- Mg<sub>2</sub>AlTaN<sub>4</sub> (Pc, No. 7): r2SCAN ρ<sub>calc</sub> 5.24 g/cm^3, signed distance to the hull of all other phases (positive above) 38 meV atom⁻¹, crystal binding energy relative to isolated atoms 5.63 eV/atom
- CaLaPt (P4/mmm, No. 123): r2SCAN calculated energy band gap 0.00 eV
- CsBaAsSe4 (Pnma): r2SCAN+rVV10 ρ<sub>calc</sub> 4.66 g/cm^3, signed distance to the hull of all other phases (positive above) -10 meV atom⁻¹, crystal binding energy relative to isolated atoms 3.58 eV/atom
- BaLa<sub>2</sub>O<sub>2</sub>F<sub>4</sub> (I4/mmm, No. 139): r2SCAN G 42 GPa, E 110 GPa